[HSEsol+SOC] (010)-oriented orthorhombic BaHOBr surface (Pnma), 6.5 Å film: theoretical bandgap energy = 5.23 eV
[DFT-PBEsol] wurtz-stannite Cu₂CdSiS₄, Ti_{Cd}, 1 in 4: net magnetic moment of the simulation cell (spin only) = 1.953 μB, largest single-site spin moment (m_max) = 1.331 μB
[DFT-r2SCAN] monoclinic MgCd₂SeTe₂ (C2), Liᵢ⁰, 24-atom cell, from the pure elements: E_f = -0.05 eV
[DFT-HSE06] monoclinic Pt₄Cu (C2/m) (remark: doubtful: the average over energy may be far from the value at the Fermi level itself, and can even change the other way): near-Fermi-level density of states (DOS, window half-width ≈ 0.4 eV) = 0.653 states/eV per atom
[DFT-HSE06] orthorhombic Ti₃NbIr₄Co₄ (Imm2) (remark: doubtful: it includes the strain energy of another functional's geometry): ΔH_mix relative to NbIrCo (P63/mmc) and TiIrCo (P63/mmc) = -5.539 meV per atom
[DFT-PBEsol] Ta2Nb4Si5 (C2/c), Hf substituting for Ta, 1 in 8: near-Fermi-level density of states (DOS, window half-width ≈ 0.4 eV) = 0.501 states/eV per atom
[DFT-r2SCAN] rhombohedral trinickel carbide, Cl_{C}, 12.5% Cl: near-Fermi-level density of states (DOS, window half-width ≈ 0.4 eV) = 0.595 states/eV per atom
[DFT-r2SCAN] orthorhombic Al₄ZrTiO₁₀ (Amm2), V_{Al}⁰ (site 2 of 2), 48-atom cell (remark: doubtful): theoretical largest E_g near the Fermi energy = 2.016 eV
[DFT-HSE06] orthorhombic SrS₃ (strontium trisulfide) (Aea2), (010) facet, 8.1 Å film: average nearest-neighbor distance = 2.289 Å, geometric slab thickness excluding atomic radii = 6.795 Å, shortest interatomic contact = 2.061 Å
[r2SCAN+SOC] orthorhombic In₂PAs (Pmn2₁) (remark: doubtful: it includes the strain energy of another functional's geometry): formation energy = -0.38 eV per atom
[r2SCAN+rVV10] (11-20)-oriented NiAs-type cobalt monoantimonide surface, 7.6 Å film: E_vac − E_F = 4.90 eV
[r2SCAN+SOC] tetragonal TiNb₂TaC₄ (P4/mmm), V_{C}⁰ (next to 4 Nb and 2 Ta), 32-atom cell: near-Fermi-level density of states (DOS, window half-width ≈ 0.4 eV) = 0.316 states/eV per atom
[DFT-PBEsol] tetragonal TaNi₆Zn (P4/mmm), V_{Ni}⁰ (next to 8 Ni, 2 Ta and 2 Zn), 32-atom cell, from the pure elements: E_f = 1.86 eV
[mBEEF] tetragonal MoRu₂Ni (P4/mmm), V_{Ni}⁰, 32-atom cell, from the pure elements (remark: doubtful: it includes the strain energy of another functional's geometry): E_f = 3.03 eV
[DFT-r2SCAN] BaGa3Al (I4mm), (100) surface, 11.4 Å film: specific surface energy = 0.78 J/m2
[BEEF-vdW] CaRuNiSi2 (I-4m2), (100) surface, 5.9 Å film (remark: doubtful: it includes the strain energy of another functional's geometry): specific surface energy = 1.68 J/m2
[DFT-r2SCAN] (100)-oriented monoclinic RuPS surface (P2₁/c), 10.7 Å film: E_vac − E_VBM = 5.29 eV
[DFT (LDA)] (110)-oriented monoclinic Mg₂La₃In₄ surface (C2/m), 9.0 Å film: theoretical bandgap energy = 0.00 eV
[N12] K6Pt3Ge2C16N18 (P1), close pair: theoretical largest E_g near the Fermi energy = 2.600 eV, theoretical highest occupied to lowest unoccupied eigenvalue gap = 2.600 eV
[DFT-r2SCAN] Mg5IrPd4 (P4/mmm), (101) surface, 9.3 Å film: near-Fermi-level density of states (DOS, window half-width ≈ 0.2 eV) = 0.377 states/eV per atom
[DFT-r2SCAN] orthorhombic Mg₃ZnSn₂O₈ (Imm2), Snᵢ⁰, 28-atom cell: greatest distance moved by any host atom = 1.394 Å
[DFT-HSE06] orthorhombic CeCoSi₂ (Cmcm), Ge_{Si} (3-fold site), 1 in 16: near-Fermi-level density of states (DOS, window half-width ≈ 0.4 eV) = 0.541 states/eV per atom
[DFT (LDA)] (11-20)-oriented hexagonal TaCrAlC surface (P-6m2), 7.4 Å film: near-Fermi-level density of states (DOS, window half-width ≈ 0.2 eV) = 0.713 states/eV per atom, spin polarization near the Fermi level = 12.52 %, largest single-site spin moment (m_max) = 2.819 μB
[DFT-HSE06] (11-20)-oriented trigonal TiWN₂ surface (P3m1), 4.6 Å film: E_vac − E_VBM = 3.54 eV